DFT results

Crystal  Symmetry  System  Functional  Remark  Surface energy γ [J/m2]
Au₃Cd₂(001) surface  #12  thickness t = 14.2 Å  PET-OMat-S (machine-learned potential)  -  0.66
TaW  Cmmm  (010) surface, 11.6 Å film  vdW-DF-cx  doubtful: it includes the strain energy of another functional's geometry  3.32
ordered Hf₀.₅Ti₀.₅C(110) surface  #123  thickness t = 4.5 Å  DFT-PBE  doubtful: it includes the strain energy of another functional's geometry  1.70
BiGaO3  R3c  (11-20) surface, 5.5 Å film  r²SCAN+rVV10  doubtful: it includes the strain energy of another functional's geometry  1.05
SnSTe(001) surface  #216  thickness t = 16.9 Å  PET-MAD-S 1.6 (machine-learned potential)  -  0.23
WMo3  P4/mmm  (110) surface, 9.0 Å film  PET-OMAD-S (machine-learned potential)  -  3.11
In2PSb  P3m1  (11-20) surface, 13.3 Å film  DFT (r2SCAN)  doubtful: it includes the strain energy of another functional's geometry  0.37
TiNiGe(100) surface  #62  thickness t = 6.2 Å  DFT-PBEsol  -  2.46